Simulation summary

formula & symmetry & system & functional & remark & result \\
\hline
wurtzite AlN & P63mc & C on Al's site, charge +1 & PBEsol (partly with r2SCAN force constants) + T-matrix & not checked against measurements; the defect's scattering is probably a little low; a charged defect's resonance can depend on the cell's size & lowest frequency of resonant phonon scattering, identified from phase shifts, sharp or broad 9.4 THz \\
reaction Ir(EtCp)(chd)* + O* → Ir(chd)* + cyclo[C(CH2CH3)(O)CHCHCHCH]* on Ir(100) & - & chd: 1,3-cyclohexadiene & harmonic transition-state theory on rev-vdW-DF2 & this method missed its lab check on barriers; an adsorbed state has a lower form, perhaps behind a barrier; DFT didn't follow the whole path & log10(k$_{f}$/s⁻¹) at 200 °C, per site at unit coverages 9.1; log10(k$_{f}$/s⁻¹) at 300 °C, per site at unit coverages 9.6; log10(k$_{f}$/s⁻¹) at 400 °C, per site at unit coverages 10.0 \\
polar orthorhombic (Pca21) ZrO2 & - & clamped to the polar phase's (101) plane at -1% biaxial strain, in its own lowest orientation & DFT-r2SCAN & not checked against measurements & energy relative to the polar orthorhombic Pca2_1 film 0.0 meV per formula unit \\
the gas-phase dissociative ionization e⁻ + PMe2(OiPr) → PMe(OiPr) + CH3⁺ + 2 e⁻ & - & - & PBE0-D3(BJ)//ωB97X-D3(BJ) & not checked against measurements & reaction threshold energy from thermochemistry at 0 K 12.91 eV \\
molybdenum & Im$\bar{3}$m, no. 229 & decohesion at a (100) layer of platinum atoms substituting for molybdenum, 2.52 Pt per nm² or 1 per 4 primitive cells of the plane, neutral cell, cut between atomic planes 1.58 Å apart, with Pt on the relaxed surface after cleaving & DFT-r2SCAN & r2SCAN probably overstates the clean faces' magnetism & work function Φ (of the face with Pt) 3.88 eV \\
a-In-Ga-O (cation ratio In:Ga = 3:1) & - & In atom (bonded to 5 O; 3.21 Å from the defect) at interstitial H (charge -1; as H on metal; nearest metals In at 1.8 Å, In at 1.9 Å, In at 2.9 Å, In at 3.2 Å and In at 3.3 Å) & HSE06 on r2SCAN geometries & such values missed their lab check, which had only other elements; a learned potential made the glass; usually not the lowest form at this charge & QCC C_Q for In-115 268 MHz \\
gas-phase formation of SiI$_{2}$(OCH$_{3}$)$_{2}$ and H$_{2}$ from SiHI$_{2}$OCH$_{3}$ and CH$_{3}$OH by protonolysis & - & - & PW6B95-D3(BJ)//ωB97X-D3(BJ) & the same calculation in ωB97M-V missed its lab check on activation energies & enthalpy barrier at 298 K with respect to the free reactants on the singlet potential energy surface 105.6 kJ mol⁻¹ \\
inward migration of atomic nitrogen at the (110) surface of tungsten & - & the most weakly bound atom of an adsorbed layer of 10.5 N atoms/nm² (6 per cell), with the others left on the surface, from its most stable site on the surface to that up to 2.15 Å deep & BEEF-vdW + harmonic transition-state theory on rescaled rev-vdW-DF2 geometries and vibrations & not checked against measurements; the saddle leads to a state with another adatom moved & log10 k (k in s⁻¹) at 200 °C -7.6; log10 k (k in s⁻¹) at 300 °C -4.0; log10 k (k in s⁻¹) at 400 °C -1.5 \\
sinoite (disilicon dinitride oxide) & - & N$_\text{O}$–Al$_\text{Si}$ complex, charge 0, spin 1, about C1 symmetry, nucleus: N with 3 Si at 1.70 to 1.74 Å, 2.73 Å from the atom with the most spin & r2SCAN on HSE06 geometries & in a test radical the isotropic part was over 25% off the all-electron value & a$_{iso}$(¹⁴N) 4.32 MHz; ¹⁴N anisotropic hyperfine constant b (A∥ = a + 2b) 2.24 MHz \\
3C-silicon carbide & F$\bar{4}$3m, no. 216 & point defect Y$_\text{Si}$, neutral, 1 unpaired electron, 1e20 defects/cm³ & HSE06 (partly with r2SCAN force constants) + T-matrix and Boltzmann transport & the same calculation in r2SCAN missed its lab check; leaves out scattering by the defect's spin or reorientation; may not be converged in the phonon mesh; from a small supercell, whose images affect the defect strongly & phononic thermal conductivity k$_{ph}$ at 200 K 238 W m-1 K-1; phononic thermal conductivity k$_{ph}$ at 400 K 157 W m-1 K-1; phononic thermal conductivity k$_{ph}$ at 600 K 118 W m-1 K-1 \\
gaseous Sb(SiMe3)Cl2 & - & name: dichloro(trimethylsilyl)antimony & ωB97M-V//ωB97X-D3(BJ) & - & cation energy change on optimisation from the neutral molecule's geometry -0.49 eV; ΔE$_{relax}$ (anion, neutral geometry → anion geometry) -1.58 eV \\
a-In-Zn-O (cation ratio In:Zn = 5:1) & - & O atom (bonded to 3 In and 1 Zn; 2.79 Å from the defect) at an O vacancy holding one H (charge +1; as H on metal; the missing O was bonded to 4 In; nearest metals In at 2.1 Å, In at 2.2 Å, In at 2.2 Å, In at 2.4 Å and In at 3.8 Å) & LAK on r2SCAN geometries & such values missed their lab check; a learned potential made the glass; includes a lasting rearrangement of the glass & ¹⁷O QCC (C_Q) 2.60 MHz \\